Computed values

amorphous multicomponent oxide with In, Ga and Zn cations in a mole ratio of 1:3:6, Zn atom (bonded to 4 O; 3.48 Å from the defect) at an O vacancy (charge +2; the missing O was bonded to 2 Ga and 1 Zn; nearest metals Ga at 1.8 Å, Zn at 2.0 Å, Ga at 2.7 Å, Zn at 3.0 Å and Zn at 3.5 Å) | r2SCAN meta-GGA (remark: not checked against measurements; a learned potential made the glass; includes a lasting rearrangement of the glass; without the cell's charged background, about 0.2 eV higher per unit of positive charge; with the core hole its sign may differ) | Zn 1s BE shift (initial state only) vs. mean Zn BE of the defect-free film 0.01 eV | Zn 1s BE shift (initial state only, same atom, defective minus pristine) 0.22 eV
low-density a-InGaZnO4 (ρ = 5.53 g/cm³), Zn atom (bonded to 4 O; 3.84 Å from the defect) at an O vacancy (charge +2; the missing O was bonded to 1 In and 3 Zn; nearest metals Zn at 2.1 Å, In at 2.2 Å, Zn at 2.7 Å, Zn at 2.8 Å and Ga at 3.3 Å) | r2SCAN meta-GGA (remark: not checked against measurements; a learned potential made the glass; without the cell's charged background, about 0.2 eV higher per unit of positive charge; with the core hole its sign may differ) | Zn 1s BE shift (initial state only) vs. mean Zn BE of the defect-free film 0.01 eV | Zn 1s BE shift (initial state only, same atom, defective minus pristine) 0.08 eV
amorphous multicomponent oxide with In, Ga and Zn cations in a mole ratio of 2:1:1, Zn atom (bonded to 4 O; 3.21 Å from the defect) at an O vacancy (charge 0; the missing O was bonded to 1 In and 2 Ga; nearest metals In at 1.5 Å, Ga at 1.7 Å, Ga at 2.8 Å, Zn at 3.2 Å and Zn at 3.3 Å) | r2SCAN meta-GGA (remark: not checked against measurements; a learned potential made the glass; with the core hole its sign may differ) | Zn 1s BE shift (initial state only) vs. mean Zn BE of the defect-free film -0.25 eV | Zn 1s BE shift (initial state only, same atom, defective minus pristine) -0.02 eV
amorphous multicomponent oxide with In, Ga and Zn cations in a mole ratio of 3:1:2, Zn atom (bonded to 5 O; to 4 O without the defect; 3.43 Å from the defect) at an O vacancy holding one H (charge +1; as H on metal; the missing O was bonded to 1 In, 1 Ga and 2 Zn; nearest metals Ga at 1.7 Å, In at 2.2 Å, Zn at 2.9 Å, Zn at 3.0 Å and Zn at 3.0 Å) | r2SCAN meta-GGA (remark: not checked against measurements; a learned potential made the glass; includes a lasting rearrangement of the glass; without the cell's charged background, about 0.2 eV higher per unit of positive charge; with the core hole its sign may differ) | Zn 1s BE shift (initial state only) vs. mean Zn BE of the defect-free film 0.21 eV | Zn 1s BE shift (initial state only, same atom, defective minus pristine) 0.20 eV